{"compound": "orthorhombic Mo5N4", "space_group": "Pmm2", "method": "r²SCAN", "net spin moment [μB per atom]": 0.00}